Calculated properties

formula, space group, system, theory, (11-20) out-of-plane strain [%]
MgCdSTe, #160, under biaxial strain of -0.5% in the (11-20) plane, DFT-PBE, 0.429
TiSiC2, #156, under biaxial strain of +0.8% in the (11-20) plane, DFT-PBEsol, -0.595